DFT results

According to PBEsol, Hf3ZrO8 (Pmm2) (+3% biaxial strain in the (010) plane, other dimensions held) has a calculated Eg^dir of 4.369 eV. According to r2SCAN, delafossite copper tantalum nitride (R3̄m) (-2% uniaxial strain along [1-100]) has an average lateral strain of 0.408 %.